Calculations on aqueous-phase Si-N cleavage by HF + H3PO4 in Si(NH2)2(OH)-NHSiH3 (SiN cluster model) (with 3 extra water molecules treated explicitly, 1 mol L⁻¹ preassembled etchant, via an associative pathway) with ωB97M-V/C-PCM//B3LYP-D4 (remark: this method missed its lab check; in ωB97M-V/SMD it lies below a neighboring minimum, so is no barrier from that side) yield a G_rel of the 3rd TS (2 H transfers, T = 25 °C, separated reactants as reference) of -60.4 kJ mol⁻¹.